Calculated properties

Calculations on the band of the Si-H stretch of SiH bonded to three Si (3 modes per cell) at the reacting site after the step BH3(g) → BH2* + H* (at two bonded surface atoms (bare Si and bare Si)) on otherwise H-covered Si(110) (1.3 nm² cell) with GGA-PBEsol (remark: not checked against measurements; the product may have lower forms; rough, from few k-points) yield a per-cell infrared absorption intensity summed over x and y in the surface plane of 160 km/mol.
With rev-vdW-DF2, we obtain for the band of the Si-O stretch of OH bonded to Hf and Si (mixed with the motion of the slab's own bonds; one mode per cell) at the reacting site before the step Hf-O-H* + ZrCl4 → Hf-O-ZrCl3* + HCl (earlier: HfCl4 binds at O-H and loses Cl as HCl, then H2O replaces the grafted group's Cl with OH, releasing HCl (three times)) on α-cristobalite SiO₂(101) slab bearing 4.9 single silanols (≡Si-OH) per square nanometer of surface (lateral cell size 1.6 nm²) (remark: not checked against measurements) an infrared band strength per cell for out-of-plane polarisation of 15 km/mol.